PSeCl [C2/m, No. 12] by r2SCAN+rVV10 => nearest-neighbour bond length d(P–Cl) 2.07 Å, nearest-neighbour bond length d(P–Se) 2.30 Å
RuAsO₄ [I4₁md, No. 109] by r²SCAN => nearest-neighbour bond length d(As–O) 1.85 Å, nearest-neighbour bond length d(Ru–O) 1.96 Å